Computed values

Crystal; Symmetry; Case; Functional; Remark; Result
elemental silicon; -; Ge–N defect pair (Ge_Si–N_i), charge +1, Cs symmetry, local vibrational mode: the highest of 2, mainly a stretch of Si-N; r²SCAN; -; "share of the mode's kinetic energy (on the defect's N) 0.71; share of the mode's kinetic energy (on a Si 1.70 Å from the defect's N) 0.27; angle of the motion from a ⟨100⟩ direction (for the defect's N) 17 degrees"
nickel disilicide; -; (111) face, C1 (fluorite) structure, non-reconstructed, terrace cut after a full Si/Ni/Si trilayer; RPBE on rescaled PBEsol geometries; not checked against measurements; work function 4.48 eV
a-TiO2 slab with 4.1 surface OH per nm²; -; reaction O-H* + MoO2(acac)2 → O-MoO2(acac)* + Hacac (MoO2(acac)2 = bis(acetylacetonato)dioxomolybdenum), 1.46 nm² surface unit cell, gas-phase pressure of 10 Pa; transition-state theory on rev-vdW-DF2//r2SCAN+rVV10; "this method missed its lab check on sticking probabilities; a lower path may exist; a lower, reacted state exists; one patch of a glass that a learned potential made; the saddle may be that of another motion; with estimated vibrations"; "log10 of the net rate per site in s⁻¹, ignoring competing reactions (150 °C) 3.0; log10 of the net rate per site in s⁻¹, ignoring competing reactions (250 °C) 2.2; log10 of the net rate per site in s⁻¹, ignoring competing reactions (350 °C) 1.3; log10 of the net rate per site in s⁻¹, ignoring competing reactions (450 °C) 0.6"
a-Ga2O3; -; "O atom (neighbours Ga at 1.92 Å (which has 4 O), Ga at 1.99 Å (5 O), Ga at 2.02 Å (5 O); 2.51 Å from the defect) at interstitial H (charge -1; as H on metal; nearest metals Ga at 1.7 Å, Ga at 1.8 Å, Ga at 2.6 Å, Ga at 3.2 Å and Ga at 3.4 Å)"; r²SCAN; "not checked against measurements; a learned potential made the glass; usually not the lowest form at this charge; without the cell's charged background, about 0.2 eV higher per unit of positive charge; with the core hole its sign may differ"; "initial-state O 1s binding-energy shift (relative to its element's mean in the defect-free film) -1.10 eV; initial-state O 1s binding-energy shift (relative to the same atom without the defect) -0.47 eV"
a-GaZnO (Ga:Zn = 2:1); -; "Ga atom (bonded to 4 O; 3.64 Å from the defect) at interstitial H (charge -1; as a hydroxyl; nearest metals Ga at 2.5 Å, Ga at 2.5 Å, Zn at 2.6 Å, Zn at 2.7 Å and Ga at 3.1 Å)"; HSE06 on r2SCAN geometries; "such values missed their lab check; a learned potential made the glass; metals trap two of the electrons, and in HSE06 such forms are almost never as stable as charge +1; includes a lasting rearrangement of the glass"; quadrupole coupling C_Q of ⁷¹Ga -19.7 MHz
isolated neutral Cl–Ag diatomic system; -; lowest-energy electronic solution found, classical scattering integral over the repulsive part of the pair potential, energy as E_CM; scalar-relativistic PBE0; not checked against measurements; "momentum-transfer cross section (at 100 eV) 3.83 Å²; momentum-transfer cross section (at 300 eV) 2.38 Å²; momentum-transfer cross section (at 1000 eV) 1.29 Å²; momentum-transfer cross section (at 3000 eV) 0.626 Å²"
amorphous SiBCN with 8% H (modelled as Si28B24N54C8H10); -; reaction Si-C + HBr → Si-Br + H-C of one molecule with one Si-C bond, at one 1.96 Å bond picked as typical, with the attacked Si bonded to 3 N and 1 C, and the leaving C to 1 B and 3 Si at angles of 80°, 108° and 134° to the bond; r2SCAN+rVV10; "this method missed its lab check on reaction energies; the glass is a bond-switching model; other bonds change too; this glass's gap and easiest reactions may be those of defects; the molecule splits at another bond first"; "free energy of reaction (each gas at 1 bar, 25 °C) -1.00 eV; free energy of reaction (each gas at 1 bar, 400 °C) -0.38 eV; free energy of reaction (each gas at 1 bar, 900 °C) 0.43 eV"
H3PO4-mediated Si–O bond hydrolysis in Si(OSiH3)F2–OSiH3 (SiO2 cluster model) in water; -; extra explicit waters: 3, etchant: 1 M, mechanism: associative; PBE0-D3(BJ)/SMD//B3LYP-D4; "this method missed its lab check; the change with temperature is unreliable"; "log10 of the Eyring rate per bond in s⁻¹ (80 °C, 1 mol/L of etchant) 2.7; log10 of the Eyring rate per bond in s⁻¹ (160 °C, 1 mol/L of etchant) 2.5"
Rh; Fm-3m; cleavage through a sheet of Ge on Rh sites in the (111) plane, 4.0 Ge per nm² or 1 per 4 primitive cells of the plane, neutral cell, cut between atomic planes 2.19 Å apart; PBEsol on rescaled r2SCAN geometries; not checked against measurements; relaxed work of separation (both faces together) 4.35 J/m²
rutile-phase TiO2 containing 1 Pb in place of Ti and 1 vacant O site per 16 formula units; -; lowest-energy config. found, stress = 0, SG Cm, ideal rutile axes, a ≤ b; r2SCAN+rVV10; "this method missed its lab check; the rutile cell is partly reconstructed; the rutile cell can't hold a distortion that may lower it; the cell is polar, so this may be a frozen ferroelectric's response; undoped rutile TiO2 comes out much too soft"; "soft-mode frequency along a 163 cm-1; soft-mode frequency along b 163 cm-1; soft-mode frequency along c 60 cm-1; soft-mode share of the ionic permittivity along a 0.35; soft-mode share of the ionic permittivity along b 0.35; soft-mode share of the ionic permittivity along c 0.48"
Cl on O's site in amorphous In-Ga oxide (In:Ga = 1:5); -; at an O site originally bonded to Ga at 1.85 Å, Ga at 1.86 Å, In at 2.18 Å; r²SCAN; "a learned potential made the glass; not checked against measurements; one site in one model"; "reaction energy of filling the O vacancy (negative if favourable) (from ½Cl2, charge 0 when empty and +1 when filled, Fermi level at the conduction band minimum) -1.80 eV; reaction energy of filling the O vacancy (negative if favourable) (from ½Cl2, charge +2 when empty and +1 when filled, Fermi level at the conduction band minimum) -3.02 eV"
otherwise H-terminated Si(001)-(2×1) with a top layer of Ge; -; "reaction SiHCl* → Si* + HCl(g) (elimination from an adsorbed fragment; the group's Cl leaves with one of its own H atoms) bridging neighbouring atoms of two dimers in one row (Ge and Ge), slab model with a 2.36 nm² lateral cell"; HSE06-D3(BJ)//r2SCAN+rVV10; not checked against measurements; "activation barrier 2.79 eV; reverse barrier (from the adsorbed products) 0.98 eV"
third intermediate in the aqueous cleavage of the Si-N bond of Si(NH2)3-NHSiH3 (a cluster model of silicon nitride) by OH⁻ with N(CH3)4⁺; -; "3 further explicit waters, etchant at 1 mol/L, its parts already together, associative path; at this point: adduct"; B3LYP-D4/C-PCM; -; "Si-N distance (bond to the leaving group) 1.966 Å; Si-O distance (new bond) 1.666 Å; angle between the new bond and the bond to the leaving group 89 degrees"
α-cristobalite SiO2(101) with 4.9 single silanols per nm²; -; "band of the antisymmetric C-H stretch of CH3 bonded to N (the higher in wavenumber of 2 such; 3 modes per cell) at the reacting site after the step O-H* + HfCp(NMe2)3 → O-Hf(C5H5)(NMe2)2* + HNMe2, 1.6 nm² cell"; rev-vdW-DF2; "such values missed their lab check in r2SCAN+rVV10; the product may have lower forms"; harmonic wavenumber (intensity-weighted mean) 3018 cm-1
isolated neutral V–Fe diatomic system; -; lowest electronic state found, relative to the separated-atom limit; scalar-relativistic CCSD(T); not checked against measurements; "interaction energy (0.25 Å apart) 6740.6 eV; interaction energy (0.3 Å apart) 4309.5 eV; interaction energy (0.35 Å apart) 2898.0 eV; interaction energy (0.4 Å apart) 2044.3 eV; interaction energy (0.45 Å apart) 1490.4 eV; interaction energy (0.5 Å apart) 1062.9 eV"
dissociative ionization of gaseous CoOI into CoO + I⁺ + 2 e⁻ by electron impact; -; -; CCSD(T)//ωB97X-D3(BJ); "not checked against measurements; includes a large, rough spin-orbit shift"; thermochemical threshold energy at 0 K 13.01 eV